crystal & space group & method & result \\
\hline
GaSn intermetallic & No. 12 & GGA-PBEsol & volume 23 Å³/atom \\
In5P2Sb3 & No. 160 & PBE0-1/3 & volume 31 Å³/atom \\
CdLiPTe4 & No. 82 & WC & volume 32 Å³/atom \\
sodium bismuth selenide (NaBiSe2) & No. 160 & GGA-PBEsol & hole mass (harmonic mean over directions) 0.725 m_e; shear modulus (Hill average) 17.02 GPa; Young's modulus (Hill average) 44.37 GPa; elastic constant C11 70.94 GPa; elastic constant C12 25.01 GPa \\